DFT results

When neutral Au on the Cu site (Au_Cu) in Au8BaCu4 (space group C2/m, monoclinic) (26-atom cell) is calculated with DFT-HSE06 (remark: doubtful), the density of electronic states g(E) within roughly 0.4 eV on either side of the Fermi level is 0.198 states/eV per atom.
We ran rVV10+SOC on SnTi3 (space group Pm-3m, cubic) and found that its density of electronic states g(E) within roughly 0.4 eV on either side of the Fermi level is 1.537 states/eV per atom.
We ran DFT-PBEsol on a (001)-oriented manganese disilicide surface (space group I4/mmm, tetragonal) (3.7 Å film) and found that its density of electronic states g(E) within roughly 0.2 eV on either side of the Fermi level is 0.751 states/eV per atom, its spin polarisation in the vicinity of the Fermi level is -13.90 %, its largest single-site spin moment (m_max) is 2.499 μB, its magnetocrystalline anisotropy per atom (positive favours an easy axis over an easy plane) is 0.137 meV per atom, its MCA energy per film area (positive: easy axis, negative: easy plane) is 0.699 mJ/m² and its atomic orbital magnetic moment (most magnetic element) is 0.015 μB.
We ran DFT-HSE06 on a neutral Pd vacancy defect (Vac_Pd) (site 1 of 5) in AgCrPd14 (space group P4/mmm, tetragonal) (32-atom cell) and found that its density of electronic states g(E) within roughly 0.4 eV on either side of the Fermi level is 0.588 states/eV per atom, its spin polarisation in the vicinity of the Fermi level is -60.83 % and its largest single-site spin moment (m_max) is 3.621 μB.
When SbSrY (space group I4/mmm, tetragonal) is calculated with optPBE-vdW (remark: doubtful: it includes the strain energy of another functional's geometry), the formation energy is -0.87 eV/atom.
When a (001)-oriented theta-CuGa2 surface (5.8 Å film) is calculated with DFT-r2SCAN, the γ_surf is 1.04 J/m2.
When Cl substituting for Se in K2AgVSe4 (space group Fddd) (1 in 16) is calculated with DFT-HSE06 (remark: doubtful: a label or description may not fit the structure that was computed), the unit-cell parameter a is 13.54 Å, the lattice constant b is 6.156 Å, the c-axis length is 13.50 Å and the average distance from the dopant site to its 2 nearest neighbors is 2.813 Å.
We ran TM on H substituting for O in corundum-type V2O3 (space group R-3c) (16.7% H) and found that its density of electronic states g(E) within roughly 0.4 eV on either side of the Fermi level is 0.523 states/eV per atom, its spin polarisation in the vicinity of the Fermi level is 50.79 %, its net spin magnetic moment per cell is 8.915 μB and its largest single-site spin moment (m_max) is 2.070 μB.
We ran r²SCAN+D3(BJ) on a (110)-oriented full-Heusler AuBa2Sb surface (5.7 Å film) and found that its ionization energy is 2.92 eV.
When a (110)-oriented AlNb3Ru4 surface (space group P4/mmm, tetragonal) (6.5 Å film) is calculated with DFT-HSE06 (remark: doubtful: it includes the strain energy of another functional's geometry), the γ_surf is 2.39 J/m2.
When Ba3Cu2Si4 (space group C2/m, monoclinic) is calculated with MS1, the density of electronic states g(E) within roughly 0.4 eV on either side of the Fermi level is 0.501 states/eV per atom.
When the (010) surface of Ti6WIr5 (space group Cmmm) (12.9 Å film) is calculated with DFT-HSE06, the work function φ is 4.64 eV.
When Bi substituting for Si (next to 1 Co, 7 Sc and 1 Si) in Sc2CoSi2 (space group C2/m) (8.33% Bi) is calculated with DFT-PBEsol, the density of electronic states g(E) within roughly 0.4 eV on either side of the Fermi level is 0.678 states/eV per atom.
When terbium orthoniobate (space group C2/c, monoclinic) is calculated with DFT-r2SCAN, the net spin moment is 1.00 μB/atom.
We ran DFT-HSE06 on O at the F position (O_F) in rhodium(III) fluoride (space group Fd-3m, cubic) (8.33% O) and found that its theoretical largest gap near EF is 2.454 eV, its theoretical HOMO-LUMO energy gap ΔEHL is 2.454 eV, its net spin magnetic moment per cell is 1 μB and its largest single-site spin moment (m_max) is 0.557 μB.
We ran TASK on a (010)-oriented Au2CoPdSn4 surface (space group C2/m, monoclinic) (10.3 Å film) and found that its work function φ is 4.24 eV.